Task: estimate the r2SCAN result for P at the Σ11 (113)[1-10] symmetric tilt grain boundary in fcc Rh (substituting for Rh 2.3 Å from the boundary plane, one solute atom per 0.84 nm²) (remark: this method missed its lab check).
Answer: segregation energy from a substitutional site in bulk Rh (negative if bound) -0.06 eV